Simulation summary

Q: What does GGA-PBE give for the (100) surface of TiGeSi (Fdd2) (4.9 Å film)?
A: The surface energy σ is 1.13 J/m2.

Q: What does GGA-PBEsol give for dhcp Al?
A: The electronic density of states near the Fermi level (within about 0.2 eV) is 0.408 states/eV per atom and the mean magnitude of the group velocity on the Fermi surface is 12.68 10⁵ m/s.